First-principles data

When Cu3LaO6 (P-1) is calculated with r²SCAN, the crystal density is 5.73 g/cm3, the ΔE vs. competing phases is 62 meV atom⁻¹ and the energy of cohesion is 4.66 eV per atom.

We ran r²SCAN on BBaF5(11-1) surface (P2_1) and found that its E_surf is 0.33 J/m².

When Al2Cd4Li5S12V (P2) is calculated with r²SCAN, the crystal density is 3.08 g/cm3, the ΔE vs. competing phases is 34 meV atom⁻¹ and the energy of cohesion is 3.62 eV per atom.

When the (221) surface plane of manganese(IV) oxide (MnO2) (Pbcn) is calculated with r2SCAN+U, the E_surf is 1.48 J/m².

When magnesium selenide (MgSe) (P6_3/mmc) (non-spin-polarized) is calculated with r2SCAN+rVV10, the calculated minimum direct band gap is 2.66 eV. When MgSe (zinc blende, F-43m) is measured, the band gap is 4.05 eV (300 K).

We ran HSE06 with spin-orbit coupling on BaBi2OY2 (P4/mmm) and found that its Eg (HSE06+SOC) is 0.00 eV.

When GeTaW2 (P4/nmm) is calculated with r²SCAN, the crystal density is 15.96 g/cm3, the ΔE vs. competing phases is 122 meV atom⁻¹, the energy of cohesion is 6.99 eV per atom and the density of states at the Fermi level is 0.33 per eV per atom.

We ran r²SCAN on GaMn13Pd7 (I4mm) and found that its total magnetic moment per atom is 0.00 μB/atom.

When Ag2Hg2GeO5 (C2) is calculated with r2SCAN+rVV10, the E_form is -0.68 eV per atom.

When Ni4Pt3 (R-3m) is calculated with r2SCAN, from the Fermi surface, the average Drude plasma frequency is 6.52 eV.

When Ni3O5Ti (P3) is calculated with r2SCAN+U, the average volume per atom is 9.8 Å3/atom.

We ran HSE06 on MnFe2IrO6 (Ibca) and found that its average volume per atom is 10.5 Å3/atom.

We ran r²SCAN on titania (TiO2) (P2_1/c) and found that its G is 104 GPa and its modulus of elasticity is 270 GPa. Measurements on TiO2 (P42/mnm) find a Young's modulus of 273 GPa (density 4200 kg/m3, read from graph). Measurements on TiO2 (phase not stated) find a shear modulus of 112 GPa (298 K, isotropic average from single-crystal elastic constants).

We ran r²SCAN on Au2MoO6Pt (Pbca) and found that its average volume per atom is 13.1 Å3/atom.

We ran HSE06 on B3BaC2N (C2) and found that its calculated bandgap is 0.69 eV.

We ran r²SCAN on Fe4Ir9Rh3 (P4/mmm) and found that its bulk modulus B0 is 289 GPa.